DFT results

Na$_{2}$P$_{2}$Th [No. 164] | DFT-r2SCAN | hull distance: 0.0 meV atom⁻¹ | crystal binding energy relative to isolated atoms: 4.02 eV/atom | mass density: 4.60 g/cc | formation energy per atom including spin-orbit coupling: -1.048 eV/atom
P$_{7}$Y [No. 14] | r2SCAN + spin-orbit coupling | spin splitting of the valence band: 0.00 meV | α (VB spin splitting): 0.00 eV Å | SOC-induced conduction-band spin splitting: 0.00 meV | spin-splitting coefficient α for conduction electrons: 0.00 eV Å
Ag3BS3 [C2/c] | DFT-r2SCAN | occupation n_4d per Ag atom: 9.8 | occupied Ag 4d band centre relative to the VBM: -3.51 eV | occupation n_2p per B atom: 2.3 | occupation n_3p per S atom: 4.6 | occupied S 3p band centre relative to the VBM: -3.41 eV
Ba$_{3}$La$_{3}$Te$_{8}$Y [No. 166] | r2SCAN+rVV10 | Ba 5d contribution to N(E$_{F}$) in states per eV per Ba atom: 0.47 | La 5d contribution to N(E$_{F}$) in states per eV per La atom: 0.88 | La 4f contribution to N(E$_{F}$) in states per eV per La atom: 0.11 | Y 4d contribution to N(E$_{F}$) in states per eV per Y atom: 0.33 | Te 5s contribution to N(E$_{F}$) in states per eV per Te atom: 0.002 | Te 5p contribution to N(E$_{F}$) in states per eV per Te atom: 0.043